Computed values

reaction Ir(acac)3* → Ir(CH3C(O)CC(CH3)O)(acac)2* + H* on Ir(111) precovered with 1.9 acac per nm², 1.61 nm² cell, acac: acetylacetonate | RPBE//rev-vdW-DF2 (remark: the barrier may be too high, as the path starts above the reactants' lowest state; it binds differently on the clean surface) | change in apparent activation energy relative to the clean surface, both measured from the gas phase 2.88 eV